With r2SCAN meta-GGA, we obtain for the (101) facet of PtS-type platinum(II) oxide a specific surface energy of 1.15 J m⁻².